Pm-3m CsHgF3(110) on I-42d CuGaSe2(110) by r2SCAN+rVV10 with HSE06 band edges => valence offset (film less substrate) -1.74 eV, conduction offset (film less substrate) -0.772 eV
Au (111) [Fm-3m]/YVO4 (110) [I41/amd] by r2SCAN+rVV10 with HSE06 band edges (remark: this method failed a lab check: a barrier's change between two metals on one substrate) => electron barrier 0.612 eV, hole barrier 3.84 eV
alpha-tantalum hemicarbide (P-3m1) by r2SCAN+rVV10 => formation energy -0.72 eV/atom; vs lab value: formation enthalpy -51 kcal/mol (298 K)
NbN (10-10) [P-6m2]/RbNdSe2 (10-14) [R-3m] by r2SCAN+rVV10 with HSE06 band edges (remark: this method failed a lab check: a barrier's change between two metals on one substrate; 4f levels left out) => electron barrier 2.20 eV, hole barrier 0.305 eV